Calculated properties

| crystal | symmetry | functional | volume per atom [Å^3/atom] |
|---|---|---|---|
| Ba3ScAlO6 | Cmmm, orthorhombic | hybrid DFT (HSE06) | 16 |
| Co4Pd3Fe2 | C2/m, monoclinic | PET-OMat-S (machine-learned potential) | 13 |